crystal	symmetry	case	theory	mean O 1s binding energy with a core hole [eV]	range of the O 1s binding energies over the sites [eV]
KC2O3F3	P1	element: O	r2SCAN, with a core hole	531.27	2.79